compound & symmetry & case & theory & longitudinal elastic stiffness given to AMSET [GPa] \\
\hline
LuAgCd3Se5 & P3m1 & temperature: 300, bands: hse06, carriers: electrons, doping: 19 & strained cells' stresses (r²SCAN+rVV10) & 74 \\
ordered Mg0.5Zn0.5O & Pmc21 & temperature: 300, bands: hse06, carriers: holes, doping: 19 & strained cells' stresses (r²SCAN) & 198 \\
BiScBr6 & R3 & temperature: 300, bands: hse06, carriers: holes, doping: 19 & strained cells' stresses (r²SCAN+rVV10) & 24 \\
LiAsSeS & Cc & - & strained cells' stresses (r²SCAN) & 44 \\
Li2MgS2 & P-3m1 & temperature: 300, bands: hse06, carriers: holes, doping: 19 & strained cells' stresses (r²SCAN) & 107 \\
copper(I) bromide-IV & P4/nmm & temperature: 300, bands: hse06, carriers: holes, doping: 19 & strained cells' stresses (r²SCAN+rVV10) & 39 \\
Pd2ICl3 & P1 & temperature: 300, bands: hse06, carriers: holes, doping: 19 & strained cells' stresses (r²SCAN+rVV10) & 33 \\
cesium hexachloroniobate(V) & R-3 & temperature: 300, bands: hse06, carriers: holes, doping: 19 & strained cells' stresses (r²SCAN+rVV10) & 27 \\
Rb2Ca2TeO6 & C2/m & - & strained cells' stresses (r²SCAN) & 103 \\
CuSiPS & Pca21 & temperature: 300, bands: hse06, carriers: holes, doping: 19 & strained cells' stresses (r²SCAN) & 162 \\
NaAlS2 & R-3m & temperature: 300, bands: hse06, carriers: holes, doping: 19 & strained cells' stresses (r²SCAN) & 125 \\
Cs2LiBiBr6 & P-3m1 & temperature: 300, bands: hse06, carriers: holes, doping: 19 & strained cells' stresses (r²SCAN+rVV10) & 23 \\
calcite-type indium borate & - & temperature: 300, bands: hse06, carriers: holes, doping: 19 & strained cells' stresses (r²SCAN) & 277 \\
LiRhS2 & P-3m1 & temperature: 300, bands: hse06, carriers: holes, doping: 19 & strained cells' stresses (r²SCAN) & 133 \\
molybdenum sulfide selenide & P63mc & temperature: 300, bands: hse06, carriers: holes, doping: 19 & strained cells' stresses (r²SCAN+rVV10) & 105 \\
KNbN2 & I-42d & temperature: 300, bands: hse06, carriers: holes, doping: 19 & strained cells' stresses (r²SCAN) & 96 \\
PdPtSeBr2 & Cm & temperature: 300, bands: hse06, carriers: electrons, doping: 19 & strained cells' stresses (r²SCAN+rVV10) & 47 \\
SrAlGeH & P3m1 & temperature: 300, bands: hse06, carriers: holes, doping: 19 & strained cells' stresses (r²SCAN) & 112 \\
gamma-PdCl2 & P21/c & temperature: 300, bands: hse06, carriers: holes, doping: 19 & strained cells' stresses (r²SCAN+rVV10) & 46 \\
ordered GeSb0.5P1.5 & Pnma & temperature: 300, bands: hse06, carriers: holes, doping: 19 & strained cells' stresses (r²SCAN+rVV10) & 49 \\
KSnGeH & P3m1 & temperature: 300, bands: hse06, carriers: electrons, doping: 19 & strained cells' stresses (r²SCAN) & 49 \\
gamma-triphosphorus pentanitride & - & - & strained cells' stresses (r²SCAN) & 318 \\
yttrium pentaphosphide & P21/m & temperature: 300, bands: hse06, carriers: holes, doping: 19 & strained cells' stresses (r²SCAN) & 132 \\
BeIBr & Cmmm & temperature: 300, carriers: holes, doping: 19 & strained cells' stresses (r²SCAN+rVV10) & 15 \\